DFT results

compound & space group & method & calculated energy band gap [eV] & expt. \\
\hline
Na2MnSnS4 & C2 & hybrid DFT (HSE06) & 2.5 & NaSn0.5Mn0.5S2 (alloy, trigonal, R-3m): band gap = 0.7 eV \\
CaPt2Sn2 & P21/m & DFT (r2SCAN) & 0.0 & - \\
RbSnClF2 & Cm & hybrid DFT (HSE06) & 4.5 & - \\
Ca3AlSb3 & Pnma & r2SCAN+rVV10 & 0.6 & band gap = 0.65 eV \\
CeMgSbN & P4/nmm & hybrid DFT (HSE06) & 0.8 & - \\
Fe2TiO5 & C2/c & hybrid DFT (HSE06) & 3.4 & Fe2TiO5 (pseudobrookite, Cmcm): band gap = 2.3 eV \\
Ba2Ti6O11N2 & Cm & DFT (r2SCAN) & 2.5 & - \\
CaCuNiF6 & P42nm & hybrid DFT (HSE06) & 4.1 & - \\